Simulation summary

reaction SiH3Cl* → SiH2Cl* + H* on Si-terminated IrSi(011) (axes b < a < c) precovered with 4.4 PF3 per nm², in-plane cell area 1.57 nm²; RPBE//rev-vdW-DF2 (remark: not checked against measurements); reaction energy (each species adsorbed separately): 0.23 eV
monoclinic ZrO2 (space group P2_1/c), Si(Zr)-Si(Zr) associate, lowest-energy configuration for each charge state; DFT-HSE06 (remark: not checked against measurements); transition level above valence band (+1/0): 0.92 eV; pressure coefficient of the transition level's height above the valence band (+1/0): -5 meV/GPa; pressure coefficient of the transition level's depth below the conduction band (+1/0): 2 meV/GPa
SrTiO3 (amorphous), reaction Ti-O + H2 → Ti-H + H-O of one molecule with one Ti-O bond, one site chosen for a low-lying TS, bond length 1.98 Å, attacked Ti neighbors: 5 O, leaving O neighbors: 3 Ti + 1 Sr, angles to the bond: 96°, 107°, 156°; transition-state theory on r2SCAN+rVV10 (remark: not checked against measurements; a learned potential made the glass; other bonds change too; reducing the cations instead may be far more favourable; includes the molecule's move from another atom, where it may react more easily; the attacked bond doesn't fully break; no tunnelling or back reaction); log10 of the prefactor in s⁻¹ (including the zero-point term, 25 °C): 14.0; log10 of the prefactor in s⁻¹ (including the zero-point term, 400 °C): 13.2; log10 of the prefactor in s⁻¹ (including the zero-point term, 900 °C): 13.0
C (space group Fd-3m), Ba(C) center, -2 charge state, 1 × 10²⁰ defects per cm³, at 300 K within the relaxation time approximation, excluding scattering by free carriers; PBEsol (partly with r2SCAN force constants) + T-matrix and Boltzmann transport (remark: the same calculation in r2SCAN missed its lab check on dopants that give free carriers; from a small supercell, whose images affect the defect strongly); phonon frequency (below which 50% of the heat is carried): 11 THz; phonon mean free path (below which 50% of the heat is carried): 140 nm